Crystal, Symmetry, System, Theory, Remark, Result
rock-salt TaC, -, yttrium dopant on a tantalum site (YTa), r²SCAN, not checked against measurements, relaxation volume 6.8 Å^3; slope of the defect formation energy versus biaxial strain in the (001) plane (tensile positive) -235 meV/%; formation energy change per unit tensile strain under [100] uniaxial stress -100 meV/%
gas-phase ion-pair formation e⁻ + HfMeCl3 → HfCl3⁺ + CH3⁻ + e⁻, -, -, B2GP-PLYP-D3(BJ)//ωB97X-D3(BJ), not checked against measurements, thermodynamic energy threshold E_thr at 0 K 11.16 eV
bixbyite In₂O₃, "Ia-3, cubic", "chromium dopant on an indium site (CrIn), charge 0, spin 3/2, on the In site with 6 O at a mean 2.18 Å, about S6 symmetry, nucleus: In with 6 O at 2.13 to 2.24 Å, 3.81 Å from the atom with the most spin, mean of 6 alike", DD-PBE0 on HSE06 geometries, -, Voronoi atomic spin population ρ 0.001 electrons
"B2H6 adsorbed on Ru(0001), with a quarter layer of O in hcp hollows (2×2)", -, "coverage 0.99 per nm², intact", r2SCAN+rVV10, "not checked against measurements; at best metastable, as a reacted form is lower in r2SCAN+rVV10", E_ads (negative for stable adsorption) -0.87 eV
dissociative ionization of gaseous Si₂HCl₅ into Si(SiCl₃)Cl₂ + H⁺ + 2 e⁻ by electron impact, -, parent molecule: pentachlorodisilane, CCSD(T)//ωB97X-D3(BJ), not checked against measurements, thermodynamic energy threshold E_thr at 0 K 17.37 eV
dissociation of adsorbed SiBr₃Cl into SiBr₂Cl* and Br* on Si-terminated t-WSi₂(112) (tetragonal), -, -, harmonic transition-state theory on r2SCAN+rVV10//rev-vdW-DF2, the same calculation in rev-vdW-DF2 missed its lab check on barriers, "lg(k_fwd/s⁻¹) at 200 °C 8.0; lg(k_fwd/s⁻¹) at 300 °C 8.8; lg(k_fwd/s⁻¹) at 400 °C 9.3; log10 of the reverse rate constant in s⁻¹ at 300 °C, per site at unit coverages -7.2; log10 of the reaction probability per incident gas molecule at 300 °C -3.9"
amorphous Si₃N₄ with NH₂ and NH surface densities of 4.3 and 4.3 nm⁻², -, "etch step (*N)3Si(NH2) + H2O(g) → (*N)3Si(OH) + NH3(g) (H2O replacing NH2), scission of the 1.73 Å bond at the Si with starting Si-N bonds of 1.73, 1.73, 1.79 and 1.79 Å, in-plane cell area 1.16 nm²", transition-state theory on r2SCAN+rVV10, "this method missed its lab check on barriers; its edge-sharing tetrahedra may be unusually reactive; one patch of a glass that a learned potential made; one site of one small amorphous model; the surface is metastable, as it has a lower form", log base 10 of the number of barrier crossings per second per open site from the gas at 250 °C and 1 Torr -4.3; log base 10 of the number of barrier crossings per second per open site from the gas at 600 °C and 1 Torr -1.9; log base 10 of the per-second reaction rate constant of the adsorbed species at 25 °C -9.6; log base 10 of the per-second reaction rate constant of the adsorbed species at 250 °C -0.3; log base 10 of the per-second reaction rate constant of the adsorbed species at 600 °C 4.6
"InCl₃(ads) on a-HfO₂, OH site density 6.7 /nm²", -, "undissociated, 0.84 molecules/nm²", ωB97M-V//r2SCAN+rVV10, "not checked against measurements; one small patch, and a learned potential made the glass; counts from the monomer, though the vapour can be largely dimers", E_ads (negative for stable adsorption) -2.40 eV
BrF₃ adsorbed on the α-cristobalite SiO₂ (101) surface (4.9 single silanols nm⁻²), -, "undissociated, 0.61 molecules/nm²", r2SCAN+rVV10, this method missed its lab check, E_ads (negative for stable adsorption) -0.90 eV
"t-Hf₀.₅Zr₀.₅O₂ (101) slab in vacuum (P42/nmc, 5 cation layers)", -, "indices in the a, b, c = 3.6, 3.6, 5.2 Å setting, Hf/Zr alternating plane by plane, after adsorption of 1 HCl per side per 45 Å² cell", PBEsol on r2SCAN+rVV10 geometries, not checked against measurements; sensitive to the arrangement of H, absolute value of the vacuum-level discontinuity across the film 0.02 eV
amorphous indium gallium zinc oxide with an atomic ratio of In:Ga:Zn = 4:1:1, -, "O atom (neighbours Ga at 1.88 Å (which has 4 O), In at 2.10 Å (5 O), In at 2.11 Å (4 O); 2.62 Å from the defect) at an O vacancy (charge 0; the missing O was bonded to 4 In; nearest metals In at 1.7 Å, In at 1.9 Å, In at 2.4 Å, In at 2.7 Å and In at 3.5 Å), spectrum broadened by 1 eV, photon energies calibrated using the experimental ZnO peak", r2SCAN with half a core hole, not checked against measurements; a learned potential made the glass, "O K-edge XANES peak height (absolute cross section, peak 1 of 2) 1.21 Mb; O K-edge XANES peak height (absolute cross section, 2nd of 2 peaks) 0.42 Mb"
amorphous InGaZnO₄ generated with a cooling rate of 270 K/ps, -, "Ga atom (bonded to 4 O at 1.82 to 1.91 Å), pristine, quenched model 8", LAK on r2SCAN geometries, such values missed their lab check; a learned potential made the glass, ⁷¹Ga C_Q -20.1 MHz
adsorbate-free Mo (110) facet, -, "Cl atom (in ClTi; bonded to Ti, and to Mo of the surface) of the adsorbed product of the step TiCl2* → TiCl* + Cl* (earlier: TiCl4 dissociates at its bond to Cl, then the fragment gives Cl to the face), adsorbate coverage of 0.89 per nm²", r2SCAN ΔSCF on r2SCAN+rVV10 geometries, "its lab check passed, but had no case like this; the product may have lower forms", BE(Cl 2p3/2) relative to the Fermi edge with single-line experimental calibration 198.92 eV
In-Zn-O in the amorphous phase (In:Zn at. ratio 1:1), -, "O atom (bonded to 3 In and 1 Zn; 3.54 Å from the defect) at interstitial H (charge +1; as a hydroxyl; nearest metals In at 2.5 Å, In at 2.6 Å, In at 2.9 Å, In at 3.2 Å and Zn at 3.2 Å)", r²SCAN, "such values missed their lab check; a learned potential made the glass; includes a lasting rearrangement of the glass; the sign means little, as η is near 1", ¹⁷O quadrupole coupling C_Q (eQV_zz/h) -1.81 MHz; electric-field-gradient (EFG) asymmetry η 0.92
polar orthorhombic (Pca21) ZrO2, -, "(101) film at +3% biaxial strain, single domain, axis 1 the long one and 3 along the polarization as counted from fluorite", r²SCAN, not checked against measurements, second-order elastic constant C44 68 GPa; second-order elastic constant C55 -31 GPa; second-order elastic constant C66 78 GPa
an extra Ta atom in amorphous Ta4N5, -, "relaxed from the largest voids, mean over sites", RPBE on r2SCAN geometries, the same calculation in r2SCAN missed its lab check; a learned potential made the glass; the glass settled further at some sites; single hops understate the barrier to diffusion, "single-hop diffusion barrier, easiest hop 1.29 eV; dissolution energy at the saddle point of the lowest-barrier hop, relative to bulk Ta 1.64 eV"